Calculations on a Zn atom (bonded to 4 O at 1.93 to 2.11 Å) (the lower in coupling of 2 such) in amorphous Ga-Zn-O with Ga:Zn = 1:5 (quenched structure 1, no defects) with r²SCAN with semicore states (remark: such values missed their lab check; a learned potential made the glass) yield a nuclear quadrupole coupling constant C_Q of ⁶⁷Zn of -21.6 MHz.
Calculations on a Ga atom (bonded to 4 O; 3.46 Å from the defect) at an O vacancy holding two H (charge 0; as two H on metals; the missing O was bonded to 3 Ga; nearest metals Ga at 1.8 Å, Ga at 1.8 Å, Ga at 2.5 Å, Ga at 3.1 Å and Ga at 3.5 Å) in amorphous Ga2O3 with LAK on r²SCAN geometries (remark: such values missed their lab check; a learned potential made the glass) yield a ⁷¹Ga QCC (C_Q) of 14.3 MHz.